At the DFT-HSE06 level, a complex of Ag incorporated on the Zn sublattice and F incorporated on the O sublattice in zincite (ZnO) (charge +1, spin 1/2, about Cs symmetry, nucleus: Zn with 4 O at 1.96 to 1.98 Å, 3.53 Å from the atom with the most spin) (remark: the isotropic part lacks core polarization) shows a smallest-magnitude principal value of the ⁶⁷Zn hyperfine tensor of -3.01 MHz, a middle ⁶⁷Zn A-tensor principal value (ordered by magnitude) of -5.00 MHz and a largest-magnitude principal value of the ⁶⁷Zn hyperfine tensor of -6.43 MHz.

At the DFT-HSE06 level, Zn on Al's site next to Zr on Al's site in alpha-Al2O3 in R-3c (charge -1, spin 1/2, about C1 symmetry, nucleus: Zn with 6 O at 1.91 to 2.24 Å, part of the defect, 2.82 Å from the atom with the most spin) (remark: the isotropic part lacks core polarization) shows a smallest-magnitude principal value of the ⁶⁷Zn hyperfine tensor of 0.00 MHz, a middle ⁶⁷Zn A-tensor principal value (ordered by magnitude) of -0.19 MHz and a largest-magnitude principal value of the ⁶⁷Zn hyperfine tensor of 1.07 MHz.

At the DFT-HSE06 level, a complex of Zn incorporated on the Sn sublattice and an O vacancy defect in rutile SnO<sub>2</sub> (charge +1, spin 1/2, about Cs symmetry, nucleus: Zn with 4 O at 1.93 to 2.07 Å, part of the defect, 2.3 Å from the atom with the most spin) (remark: the isotropic part lacks core polarization) shows a smallest-magnitude principal value of the ⁶⁷Zn hyperfine tensor of -4.11 MHz, a middle ⁶⁷Zn A-tensor principal value (ordered by magnitude) of -4.59 MHz and a largest-magnitude principal value of the ⁶⁷Zn hyperfine tensor of -4.92 MHz.

At the DFT-HSE06 level, a complex of a Zn substitutional and the Cr interstitial in diamond cubic Si (charge 0, spin 2, about Cs symmetry, nucleus: Zn with 4 Si at 2.28 to 2.53 Å and 1 Cr at 2.45 Å, part of the defect, 2.45 Å from the atom with the most spin) (remark: the isotropic part lacks core polarization) shows a smallest-magnitude principal value of the ⁶⁷Zn hyperfine tensor of -0.49 MHz, a middle ⁶⁷Zn A-tensor principal value (ordered by magnitude) of -0.70 MHz and a largest-magnitude principal value of the ⁶⁷Zn hyperfine tensor of -5.12 MHz.

At the DFT-HSE06 level, a complex of F incorporated on the N sublattice and Zn incorporated on the Ga sublattice in wurtzite GaN (charge 0, spin 1/2, about C1 symmetry, nucleus: Zn with 3 N at 1.96 to 1.98 Å and 1 F at 2.20 Å, part of the defect, 3.43 Å from the atom with the most spin) (remark: this charge is never the stable one; the isotropic part lacks core polarization) shows a smallest-magnitude principal value of the ⁶⁷Zn hyperfine tensor of 1.07 MHz, a middle ⁶⁷Zn A-tensor principal value (ordered by magnitude) of 1.25 MHz and a largest-magnitude principal value of the ⁶⁷Zn hyperfine tensor of 5.16 MHz.